DFT results

Calculations on an In atom (bonded to 6 O at 2.07 to 2.35 Å) in amorphous oxide with a metal composition of In:Ga:Zn = 3:2:1 (undefected host, quenched structure no. 4) with LAK on r2SCAN geometries (remark: such values missed their lab check, which had only other elements; a learned potential made the glass) yield a quadrupole coupling C_Q of ¹¹⁵In of 216 MHz.
With LAK on r2SCAN geometries, we obtain for an In atom (bonded to 5 O; 3.41 Å from the defect) at an O vacancy holding one H (charge -1; as H on metal; the missing O was bonded to 2 In and 1 Ga; nearest metals Ga at 1.9 Å, In at 2.3 Å, In at 2.5 Å, In at 3.6 Å and Ga at 3.7 Å) in amorphous indium-gallium oxide (1:1 In:Ga) (remark: such values missed their lab check, which had only other elements; a learned potential made the glass; it may ionize in a larger cell; metals trap two of the electrons, and in HSE06 such forms are almost never as stable as charge +1; the sign means little, as η is near 1) a quadrupole coupling C_Q of ¹¹⁵In of -102 MHz.
With r2SCAN with semicore states, we obtain for an In atom (bonded to 6 O at 2.10 to 2.27 Å) in amorphous indium-gallium oxide (3:1 In:Ga) (undefected host, quenched structure no. 6) (remark: such values missed their lab check, which had only other elements; a learned potential made the glass) a quadrupole coupling C_Q of ¹¹⁵In of 208 MHz.
Calculations on an In atom (bonded to 6 O; 3.83 Å from the defect) at an O vacancy with one H 2.3 Å away (charge +1; as H on metal; the missing O was bonded to 1 In, 1 Ga and 2 Zn; the metals nearest to the vacant site are Ga at 2.0 Å, Zn at 2.2 Å, Zn at 2.4 Å, In at 3.0 Å and Ga at 3.1 Å) in amorphous InGaZnO4 (a-InGaZnO4) with HSE06 on r2SCAN geometries (remark: such values missed their lab check, which had only other elements; a learned potential made the glass) yield a quadrupole coupling C_Q of ¹¹⁵In of 169 MHz.
With r2SCAN with semicore states, we obtain for an In atom (bonded to 5 O at 2.05 to 2.50 Å) in amorphous indium-zinc oxide (5:1 In:Zn) (undefected host, quenched structure no. 7) (remark: such values missed their lab check, which had only other elements; a learned potential made the glass) a quadrupole coupling C_Q of ¹¹⁵In of 206 MHz.
Calculations on an In atom (bonded to 5 O; 3.29 Å from the defect) at an O vacancy holding one H (charge +1; as H on metal; the missing O was bonded to 2 In, 1 Ga and 1 Zn; nearest metals Zn at 2.0 Å, In at 2.2 Å, In at 2.3 Å, Ga at 2.5 Å and In at 3.3 Å) in amorphous oxide with a metal composition of In:Ga:Zn = 1:2:1 with HSE06 on r2SCAN geometries (remark: such values missed their lab check, which had only other elements; a learned potential made the glass) yield a quadrupole coupling C_Q of ¹¹⁵In of -114 MHz.
With HSE06 on r2SCAN geometries, we obtain for an In atom (bonded to 6 O; 3.69 Å from the defect) at interstitial H (charge -1; as a hydroxyl; nearest metals In at 2.6 Å, Ga at 2.8 Å, In at 2.9 Å, Ga at 3.0 Å and In at 3.1 Å) in amorphous In-Ga-Zn oxide (In:Ga:Zn = 2:3:1) (remark: such values missed their lab check, which had only other elements; a learned potential made the glass; metals trap two of the electrons, and in HSE06 such forms are almost never as stable as charge +1; includes a lasting rearrangement of the glass) a quadrupole coupling C_Q of ¹¹⁵In of -109 MHz.
With LAK on r2SCAN geometries, we obtain for an In atom (bonded to 5 O; to 6 O without the defect; 2.40 Å from the defect) at an O vacancy (charge +2; the missing O was bonded to 3 In and 1 Zn; nearest metals Zn at 2.0 Å, In at 2.4 Å, In at 2.5 Å, In at 2.6 Å and In at 3.3 Å) in amorphous indium-zinc oxide (2:1 In:Zn) (remark: such values missed their lab check, which had only other elements; a learned potential made the glass) a quadrupole coupling C_Q of ¹¹⁵In of 180 MHz.
With r²SCAN, we obtain for an In atom (bonded to 6 O; 3.08 Å from the defect) at interstitial H (charge -1; as a hydroxyl; nearest metals Ga at 2.4 Å, Ga at 2.4 Å, Ga at 2.5 Å, In at 2.6 Å and Ga at 3.1 Å) in amorphous In-Ga oxide (In:Ga = 1:2) (remark: such values missed their lab check, which had only other elements; a learned potential made the glass; metals trap two of the electrons, and in HSE06 such forms are almost never as stable as charge +1; includes a lasting rearrangement of the glass; the sign means little, as η is near 1) a quadrupole coupling C_Q of ¹¹⁵In of 235 MHz and a field-gradient asymmetry η of 0.91.
Calculations on an In atom (bonded to 6 O; 3.71 Å from the defect) at an O vacancy holding two H (charge 0; as two H on metals; the missing O was bonded to 2 In and 1 Ga; nearest metals In at 1.8 Å, In at 2.1 Å, Ga at 2.9 Å, In at 3.2 Å and In at 3.5 Å) in amorphous oxide with a metal composition of In:Ga:Zn = 10:1:1 with r²SCAN (remark: such values missed their lab check, which had only other elements; a learned potential made the glass) yield a quadrupole coupling C_Q of ¹¹⁵In of -252 MHz and a field-gradient asymmetry η of 0.74.
Calculations on an In atom (bonded to 5 O; 3.56 Å from the defect) at an O vacancy with two H 3.6 and 3.9 Å away (charge +2; as one H on metal and a hydroxyl; the missing O was bonded to 1 In and 3 Zn; the metals nearest to the vacant site are Zn at 1.7 Å, Zn at 2.2 Å, Zn at 2.2 Å, In at 2.5 Å and Zn at 3.0 Å) in amorphous oxide with a metal composition of In:Ga:Zn = 2:1:3 with r²SCAN (remark: such values missed their lab check, which had only other elements; a learned potential made the glass) yield a quadrupole coupling C_Q of ¹¹⁵In of 178 MHz and a field-gradient asymmetry η of 0.57.
Calculations on an In atom (bonded to 7 O at 2.21 to 2.36 Å) in amorphous indium-zinc oxide (1:1 In:Zn) (undefected host, quenched structure no. 7) with LAK on r2SCAN geometries (remark: such values missed their lab check, which had only other elements; a learned potential made the glass) yield a quadrupole coupling C_Q of ¹¹⁵In of 125 MHz.
With LAK on r2SCAN geometries, we obtain for an In atom (bonded to 5 O; 2.75 Å from the defect) at an O vacancy (charge +2; the missing O was bonded to 3 In and 1 Zn; nearest metals In at 2.2 Å, In at 2.4 Å, Zn at 2.7 Å, In at 2.7 Å and Zn at 2.9 Å) in amorphous oxide with a metal composition of In:Ga:Zn = 3:1:1 (remark: such values missed their lab check, which had only other elements; a learned potential made the glass) a quadrupole coupling C_Q of ¹¹⁵In of -271 MHz.
Calculations on an In atom (bonded to 4 O; 3.94 Å from the defect) at an O vacancy holding one H (charge +1; as H on metal; the missing O was bonded to 1 In and 3 Zn; nearest metals Zn at 1.8 Å, Zn at 2.0 Å, In at 2.4 Å, Zn at 2.5 Å and Zn at 3.0 Å) in amorphous indium-zinc oxide (1:3 In:Zn) with r²SCAN (remark: such values missed their lab check, which had only other elements; a learned potential made the glass) yield a quadrupole coupling C_Q of ¹¹⁵In of -184 MHz and a field-gradient asymmetry η of 0.79.
With r²SCAN, we obtain for an In atom (bonded to 4 O; to 5 O without the defect; 2.44 Å from the defect) at an O vacancy (charge +2; the missing O was bonded to 1 In and 3 Zn; nearest metals Zn at 2.3 Å, In at 2.4 Å, Zn at 2.8 Å, Zn at 2.9 Å and Zn at 3.0 Å) in amorphous In-Zn oxide (In:Zn = 1:2) (remark: such values missed their lab check, which had only other elements; a learned potential made the glass) a quadrupole coupling C_Q of ¹¹⁵In of 173 MHz and a field-gradient asymmetry η of 0.84.
With LAK on r2SCAN geometries, we obtain for an In atom (bonded to 6 O; 2.68 Å from the defect) at interstitial H (charge +1; as a hydroxyl; nearest metals In at 2.4 Å, In at 2.6 Å, In at 2.7 Å, In at 2.9 Å and In at 3.0 Å) in amorphous In2O3 (a-In2O3) (remark: such values missed their lab check, which had only other elements; a learned potential made the glass) a quadrupole coupling C_Q of ¹¹⁵In of 185 MHz.